Q: What does r2SCAN give for TlAs3O8 in P-3?
A: The Tl 6s electron count per atom (filled states) is 1.9, the mean energy of the filled thallium 6s states measured from the valence band edge is -2.19 eV, the Tl 6p electron count per atom (filled states) is 0.4, the mean energy of the filled thallium 6p states measured from the valence band edge is -2.43 eV, the As 4s electron count per atom (filled states) is 0.6 and the mean energy of the filled arsenic 4s states measured from the valence band edge is -10.13 eV.

Q: What does HSE06 give for monoclinic CsRb2Pb2Br7 in C2/m, No. 12?
A: The calculated bandgap energy is 2.6 eV.